[r2SCAN] amorphous InGaZnO4 (cooled at 270 K/ps), Ga atom (bonded to 4 O; to 5 O without the defect; 2.36 Å from the defect) at an O vacancy (charge 0; the missing O was bonded to 2 In and 1 Ga; nearest metals In at 1.7 Å, In at 2.1 Å, Ga at 2.4 Å, Ga at 3.1 Å and Ga at 3.4 Å) (remark: such values missed their lab check; a learned potential made the glass; the structure isn't a minimum in HSE06): ⁷¹Ga quadrupole coupling constant (C_Q) = -19.0 MHz, asymmetry parameter η of the electric field gradient tensor = 0.77